Calculated properties

Calculations on Cd6S4TeSe (space group Cm, monoclinic) with PBEsol+D3(BJ) yield a direction-averaged hole mass mh (harmonic mean) of 0.259 m_e.